Pb₅GaMn₆Zr (P6̄m2)
functional: HSE06 hybrid DFT
remark: not the ground state
computed bandgap: 0.0 eV